First-principles data

## low-cristobalite SiO2(101) (single-silanol coverage: 4.9 nm⁻²), band of the Si-O stretch of O bonded to In and Si (one mode per cell) at the reacting site after the step O-H* + InMe3 → O-InMe2* + CH4, cell covering 1.6 square nanometres
rev-vdW-DF2 results
remark: such values missed their lab check in r2SCAN+rVV10; the product may have lower forms
harmonic normal-mode frequency: 976 cm⁻¹

## diamond cubic Si (Fd-3m), As on Si's site next to B on Si's site, charge 0, C3v symmetry, local vibrational mode: the 2nd highest of 2
DFT (r2SCAN) results
remark: less sure, as it changed much in a smaller cell
mode frequency (harmonic): 526 cm⁻¹
mode wavenumber in the harmonic approximation (defect B as B-10 rather than B-11): 541 cm⁻¹